First-principles data

Tl in P63/mmc by r²SCAN => DOS near EF (about ±0.2 eV) 0.426 states/eV per atom, Fermi-surface average of vF 11.23 10⁵ m/s, G_VRH 4.80 GPa, Young's modulus (Voigt–Reuss–Hill average) 13.72 GPa, elastic modulus C11 33.81 GPa, elastic modulus C12 30.38 GPa; vs experiment: shear modulus 2.8 GPa (hexagonal), Young's modulus 8.2 GPa, C11 41.9 GPa (hexagonal, single crystal, 298 K), C12 35.4 GPa (hexagonal, single crystal, 298 K, adiabatic)
GeSc2Se2Te2, two-dimensional crystal, +1% equibiaxial in-plane strain by rev-vdW-DF2 => DOS near EF (about ±0.2 eV) 0.280 states/eV per atom, total energy per atom referenced to zero strain 1.333 meV atom⁻¹, mean normal membrane stress (tension positive) 1.209 N/m
CsKSnN2 in #115 by GGA-PBEsol => DOS near EF (about ±0.2 eV) 0.799 states/eV per atom
ordered CdSe0.5Te0.5 in #166 by GGA-PBE => DOS near EF (about ±0.2 eV) 0.292 states/eV per atom, Fermi-surface average of vF 4.764 10⁵ m/s
ScAsSe2Te2 in P-6m2 by RPBE (remark: doubtful) => DOS near EF (about ±0.2 eV) 0.685 states/eV per atom
D03 TaW3 by GGA-PBEsol => DOS near EF (about ±0.2 eV) 0.388 states/eV per atom, Fermi-surface average of vF 7.772 10⁵ m/s
NbWCN in #25, biaxially strained by -4.5% in the (010) plane by WC => DOS near EF (about ±0.2 eV) 0.134 states/eV per atom
Pt2PdNiSi4 in #6 by GGA-PBE => DOS near EF (about ±0.2 eV) 0.277 states/eV per atom
Li2CuNbO4 in #187 by GGA-PBEsol => DOS near EF (about ±0.2 eV) 0.269 states/eV per atom
Co3PtGeSi3 in #146, biaxially strained by +1.5% in the (11-20) plane by SCAN => DOS near EF (about ±0.2 eV) 0.453 states/eV per atom
Ru2PtCoAl2 in #99 by GGA-PBE => DOS near EF (about ±0.2 eV) 0.755 states/eV per atom, spin polarization near EF 18.89 %, maximum site-projected spin moment 1.371 μB
Ti6GaSb in P-6m2, at 10 GPa by r²SCAN => DOS near EF (about ±0.2 eV) 0.878 states/eV per atom
PtAgCuAl in #47 by WC => DOS near EF (about ±0.2 eV) 0.383 states/eV per atom, Fermi-surface average of vF 6.968 10⁵ m/s
iron selenide in #129 by GGA-PBE (remark: doubtful) => DOS near EF (about ±0.2 eV) 0.754 states/eV per atom, Fermi-surface average of vF 2.460 10⁵ m/s
4H-silver, relaxed from P63/mmc by r²SCAN => DOS near EF (about ±0.2 eV) 0.263 states/eV per atom
ZrReS3Te in #156, biaxially strained by -1.2% in the (0001) plane by GGA-PBE => DOS near EF (about ±0.2 eV) 0.909 states/eV per atom
rock-salt indium monotelluride by DFT-LDA => DOS near EF (about ±0.2 eV) 0.424 states/eV per atom
In2S in Pn-3m by rSCAN (remark: doubtful) => DOS near EF (about ±0.2 eV) 0.567 states/eV per atom
TaMoCo2 in Cmmm, +1.2% shear strain between [001] and [100] by GGA-PBEsol (remark: doubtful: the k-mesh, or the interpolation on it, may be too coarse) => DOS near EF (about ±0.2 eV) 0.933 states/eV per atom, Fermi-surface average of vF 3.947 10⁵ m/s
niobium disulfide, two-dimensional crystal by r²SCAN => DOS near EF (about ±0.2 eV) 0.894 states/eV per atom
Pb2Ru2N3F3 in #42 by SCAN => DOS near EF (about ±0.2 eV) 0.215 states/eV per atom
TaCu in #12, biaxially strained by +1% in the (010) plane by optB88-vdW => DOS near EF (about ±0.2 eV) 0.683 states/eV per atom, total energy per atom referenced to zero strain 1.514 meV atom⁻¹, avg. in-plane stress (+ = tension) 1.868 GPa
Ni3Ga in #225 by r²SCAN => DOS near EF (about ±0.2 eV) 0.750 states/eV per atom, Fermi-surface average of vF 3.191 10⁵ m/s
FePSe3 in R-3, at 3 GPa by PBE+D3(BJ) (remark: doubtful) => DOS near EF (about ±0.2 eV) 0.507 states/eV per atom
ordered W0.5Mo0.5Ru3 in #187 by GGA-PBEsol => DOS near EF (about ±0.2 eV) 1.005 states/eV per atom
AgGaSSe in R3m by r2SCAN+D3(BJ) => DOS near EF (about ±0.2 eV) 0.380 states/eV per atom
SrCaVO4 in #107, -2.4% uniaxial deformation along [001], cell otherwise fixed by revPBE => DOS near EF (about ±0.2 eV) 0.335 states/eV per atom, spin polarization near EF 84.31 %, maximum site-projected spin moment 0.734 μB
TaTe2, sheet by DFT-LDA => DOS near EF (about ±0.2 eV) 1.038 states/eV per atom
Sn4C3Ge in #160 by rev-vdW-DF2 => DOS near EF (about ±0.2 eV) 0.217 states/eV per atom
NiAgCu2In2 in P-6m2, at 1.5 GPa by rSCAN => DOS near EF (about ±0.2 eV) 0.307 states/eV per atom
beta-brass (CuZn) in Pm-3m, -1.2% biaxial strain in the (110) plane by GGA-PBEsol => DOS near EF (about ±0.2 eV) 0.241 states/eV per atom, Fermi-surface average of vF 12.98 10⁵ m/s, total energy per atom referenced to zero strain 2.654 meV atom⁻¹, avg. in-plane stress (+ = tension) -3.106 GPa
fcc ruthenium by rSCAN => DOS near EF (about ±0.2 eV) 1.049 states/eV per atom, Fermi-surface average of vF 7.057 10⁵ m/s